Simulation summary

| Compound | Case | Functional | Distance from the Pd atom to its nearest neighbour, O (charge -1) [Å] | Displacement of the Pd atom from the lattice site (charge -1) [Å] | Distance from the Pd atom to its nearest neighbour, O (charge -2) [Å] | Displacement of the Pd atom from the lattice site (charge -2) [Å] | Distance from the Pd atom to its nearest neighbour, O (charge -3) [Å] | Displacement of the Pd atom from the lattice site (charge -3) [Å] |
|---|---|---|---|---|---|---|---|---|
| hafnon (hafnium orthosilicate) | palladium replacing silicon | DD-RSH-CAM | 1.86 | 0.46 | 1.87 | 0.69 | 1.95 | 0.82 |